F-43m GaP with [Cd_Ga] = 1.5×10²¹ cm⁻³ (6.25% of Ga sites), periodic dopants in the neutral charge state, lattice vectors of the r2SCAN-relaxed undoped host, spin-orbit effects omitted by HSE06 on r²SCAN geometries (remark: this method missed its lab check) -> theoretical Δ(EC − EV) on doping for the host-like band edges -0.086 eV
ZnF2(110) surface with one added formula unit of ZnF2, ligand transfer F* + SiHCl(CH3)2 → Cl* + SiHF(CH3)2, which hands Cl to the added Zn atom (originally bonded to 5 F), 1.65 nm² surface cell by ωB97M-V//r²SCAN+rVV10 (remark: r2SCAN+rVV10 missed its lab check on barriers) -> intrinsic activation energy (relative to the adsorbed reactant) 0.49 eV, ETS − E_separated reactants -0.55 eV, activation energy of the reverse reaction, measured from the adsorbed products 0.99 eV
cubic In2O3, Zr on the In site complexed with Zn on the In site (ZrIn–ZnIn), charge 0, on the In site with 6 O at 2.18 Å and the In site with 6 O at 2.13 to 2.23 Å, atom: O with 2 In at 2.13 to 2.19 Å, 1 Zr at 2.14 Å and 1 Zn at 2.24 Å, 2.1 Å from the defect by DFT-r2SCAN -> ground-state partial charge on oxygen from Bader analysis -1.32 e, Δq_Bader(O) relative to the pristine bulk -0.03 e
α-cristobalite SiO2(101) with a surface NH2 density of 4.9 nm⁻², band of the symmetric N-H stretch of weakly hydrogen-bonded NH2 bonded to Si (2 modes per cell) at the reacting site after the step N-H* + HfCl4 → N-HfCl3* + HCl, cell area 1.6 nm² by r²SCAN+rVV10 (remark: not checked against measurements; one of several forms of this termination; the product may have lower forms) -> surface-normal component of the infrared intensity per cell 7.7 km/mol
5L WSe2 (AbA/BaB/AbA/BaB/AbA stacking), stacking listed bottom to top, anions in uppercase by rev-vdW-DF2 (remark: not checked against measurements; sensitive to the choice of valence shells) -> interlayer binding energy per van der Waals gap 23.11 meV Å⁻²
bare Cu(111), N atom (bonded to C and W) of intact adsorbed W(NtBu)2(NMe2)2, coverage 0.67 per nm² by r²SCAN on r²SCAN+rVV10 geometries -> initial-state Bader charge of N (no core hole) -1.17 e
InP(110) surface carrying 1.4 adsorbed iodine atoms per nm², with no adsorbates beforehand, reaction 1/2 I2(g) → I(surface), 1.47 nm² surface cell by RPBE//r²SCAN+rVV10 (remark: r2SCAN+rVV10 missed its lab check on metals) -> ΔEr averaged over coverage from 0 to this value -0.71 eV
wurtzite GaN, vacancy on the N sublattice complexed with Li on the Ga site (VN–LiGa), charge +1, atom: Ga with 3 N at 1.86 to 1.88 Å, 2.3 Å from the defect by DFT-r2SCAN -> ground-state partial charge on gallium from Bader analysis 1.48 e, Δq_Bader(Ga) relative to the pristine bulk -0.13 e
Ga3AlP4 in No. 215, I on the P site (IP), alloy with an ordered atomic arrangement by r²SCAN with HSE06 band edges -> zero-phonon line for hole capture in charge state 0 1.64 eV, lattice relaxation energy for hole capture by the 0 charge state 0.27 eV, mean phonon energy Eph for capture of a hole by the 0 charge state 22 meV, S (Huang–Rhys, lower bound) for h⁺ capture at q = 0 12.6, ΔEb (classical, nonradiative hole capture, q = 0) 1.71 eV, full width at half maximum of the emission band at 300 K for hole capture at charge 0 0.29 eV
Mo–O bond cleavage in MoO2(OH)-OMoO2OH (a cluster model of MoO3) by HF2⁻ in aqueous solution, with 2 extra explicit water molecules and 1 M etchant, route where the new group first attaches to the metal by PBE0-D3(BJ)/SMD//B3LYP-D4 (remark: this method missed its lab check; the change with temperature is unreliable; the metal has fewer neighbors than in many solids, so may react far more easily than its film; the metal may hold too few waters; ωB97M-V's barriers on metals are below measured ones; forms with a further bridge, which can be much lower, were left out) -> lg(k/s⁻¹) per bond from Eyring theory at 80 °C and c(etchant) = 1 mol/L 8.8
a parallel bilayer of MgCl2 in AbC BcA stacking, sites lettered from the bottom, anions in capitals by HSE06 on r²SCAN+rVV10 geometries (remark: not checked against measurements) -> VBM relative to the vacuum level above (at 0.21 of the way from Γ to K) -9.144 eV, share of the VBM partial charge density in layer 1 from the bottom 50 %, share of the VBM partial charge density in layer 2 from the bottom 50 %
BPSG with an atomic ratio B:P:Si = 3:2:14 (modeled as Si28B6P4O75), reaction Si-O + H2S → Si-SH + H-O of one molecule with one Si-O bond, one typical bond, r = 1.62 Å, θ(Si–O–Si) = 143°, nearest neighbors of attacked Si: 4 O, of leaving O: 2 Si by PBE0-D3(BJ) on r²SCAN+rVV10 geometries (remark: not checked against measurements; the glass is a bond-switching model) -> initial-state energy (molecule next to the bond) referenced to the free gas and the bare glass 0.37 eV
reaction AlCpCl* → AlCl* + (Cp)* on Al-terminated NiAl(100) by harmonic transition-state theory on optB88-vdW//rev-vdW-DF2 (remark: the same calculation in rev-vdW-DF2 missed its lab check on barriers) -> log10(k_rev/s⁻¹) at 300 °C, per site at unit coverages -2.7
HCOOH(ads) on Rh(211) with an initial acetylacetonate coverage of 1.7 per nm², 1.78 nm² cell, acac: acetylacetonate by RPBE//rev-vdW-DF2 (remark: the same calculation in rev-vdW-DF2 missed its lab check on clean surfaces) -> adsorption energy E_ads (negative = bound) -0.19 eV
non-crystalline Ga-Zn oxide of metal composition Ga:Zn = 1:2, Zn atom (bonded to 4 O at 1.88 to 2.04 Å), undefected host, quenched structure no. 5 by r²SCAN with semicore states (remark: such values missed their lab check; a learned potential made the glass) -> ⁶⁷Zn quadrupole coupling C_Q (eQV_zz/h) -21.9 MHz
otherwise clean AlAs(110) surface, reaction PH2* → PH* + H* (decomposition of an adsorbed fragment; the group's H moves to a surface Al atom that is two bonds from its site, and its P atom bonds to a surface As atom that is three or more bonds from its site) at two bonded surface atoms (Al-PH2 and As-H), 1.36 nm² supercell by rev-vdW-DF2//r²SCAN+rVV10 (remark: not checked against measurements) -> reaction energy 0.60 eV, reaction energy (to the product, at the best site found) 0.36 eV